Formula & Method & Remark & Base-10 logarithm of the desorption rate constant in s⁻¹ at 200 °C & Base-10 logarithm of the desorption rate constant in s⁻¹ at 300 °C & Base-10 logarithm of the desorption rate constant in s⁻¹ at 400 °C \\
\hline
SiCl$_3$N(CH$_3$)$_2$ adsorbate on a Ni/Si-terminated NiSi(010) slab (bulk axes b < a < c) & detailed balance with unit sticking on optB88-vdW//rev-vdW-DF2 & the same calculation in rev-vdW-DF2 missed its lab check on binding energies & 9.4 & 10.8 & 11.7 \\